reaction Ru(dmbd)(CO)3* + O* → Ru(CH3C(CH2)C(CH2)CH2)(CO)3* + OH* on Ru(10-15), dmbd: 2,3-dimethylbutadiene by optB88-vdW//rev-vdW-DF2 (remark: this method puts whole depositions too far uphill) => reaction energy relative to isolated adsorbed species, without coadsorbate interactions -0.51 eV